First-principles data

Crystal & Symmetry & Method & Remark & Mixing enthalpy with respect to R3m GeSb2STe3 and R3m SnSb2STe3 [meV per atom] \\
\hline
SnGe2Sb6S3Te9 & Cm & optB88-vdW & doubtful: it includes the strain energy of another functional's geometry & 0.059 \\
Sn2GeSb6S3Te9 & Cm & optB88-vdW & doubtful: it includes the strain energy of another functional's geometry & 0.052 \\